{"compound": "complexation of aqueous [NbOF(OH)₂(H₂O)₂] by HF to form [NbOF₂(OH)(H₂O)₂] with loss of H₂O", "method": "PBE0-D3(BJ)/SMD//B3LYP-D4 with no outer waters", "remark": "not checked against measurements, and ωB97M-V/SMD's mean absolute error on binding constants is 8.1 log units", "log K at 25 °C": 7.9}
{"compound": "cyclo[C(CCH)CHCH(O)CHCH]* → cyclo[C(CC)CHCH(O)CHCH]* + H* on Ru(101̄1)", "method": "r2SCAN+rVV10//rev-vdW-DF2", "remark": "the same calculation in rev-vdW-DF2 missed its lab check", "energy barrier for the surface reaction from the adsorbed initial state [eV]": 0.71}
{"compound": "TiN", "space_group": "Fm-3m", "system": "free-standing 0.64 nm thick (100) film, 3 atomic layers, with 5.6 Cl atoms/nm² adsorbed in an ordered layer on the top face, 300 K, current along [001]", "method": "r2SCAN", "remark": "not checked against measurements", "ballistic conductance per unit width for a Fermi level shift of -0.2 eV [G₀/nm]": 6.80, "ballistic conductance per unit width for a Fermi level shift of -0.1 eV [G₀/nm]": 6.76, "ballistic conductance per unit width for a Fermi level shift of +0.1 eV [G₀/nm]": 6.93, "ballistic conductance per unit width for a Fermi level shift of +0.2 eV [G₀/nm]": 7.83}
{"compound": "the gas-phase dissociative electron attachment e⁻ + CuCp(C2H4) → CuCp⁻ + C2H4", "method": "r2SCAN-D4//ωB97X-D3(BJ)", "remark": "not checked against measurements; a structure keeps a stray imaginary mode", "thermochemical threshold at 0 K [eV]": 1.17}
{"compound": "amorphous mixed oxide of indium, gallium and zinc in the atomic proportions 1:1:2", "system": "O atom (bonded to 1 In, 1 Ga and 1 Zn at 1.82 to 2.06 Å), pristine, quenched model 4", "method": "r2SCAN with semicore states", "remark": "such values missed their lab check; a learned potential made the glass", "electric quadrupole coupling constant C_Q of the O-17 nucleus [MHz]": 4.67}
{"compound": "famatinite-type Cu₃AsSe₄", "system": "cell and coordinates from the r²SCAN meta-GGA", "method": "HSE06 + Boltzmann transport with a constant mean free path", "remark": "not checked against measurements; its Fermi surface is small, so slight doping could change this greatly", "orbital contribution to the transverse MR ratio (3-axis avg., B·λ = 100 T·nm) [%]": 5.9, "orbital contribution to the transverse MR ratio (3-axis avg., B·λ = 1000 T·nm) [%]": 220, "orbital LMR at B × MFP = 100 T nm (mean of three axes) [%]": 3.4, "orbital LMR at B × MFP = 1000 T nm (mean of three axes) [%]": 25}
{"compound": "Ir", "space_group": "Fm3̄m", "system": "tensile axis ∥ [111], all other σij = 0", "method": "r2SCAN", "lowest phonon frequency at 5% tensile strain (small-supercell wavevectors, translational modes excluded, negative if imaginary) [THz]": 2.10, "lowest phonon frequency at 7.5% tensile strain (small-supercell wavevectors, translational modes excluded, negative if imaginary) [THz]": -0.23}
{"compound": "SiGe (space group F-43m) doped with Bi to 1.5×10²¹ cm⁻³ (6.25% substitution of Ge)", "system": "ordered alloy supercell, periodic charge-neutral doping, pristine r2SCAN lattice constants, SOC not included", "method": "TASK on r2SCAN geometries", "remark": "not checked against measurements", "electron–dopant scattering potential (rms matrix element × cell volume) for states 1.13 Å⁻¹ apart and 0.07 eV from the band edge [eV Å³]": 140}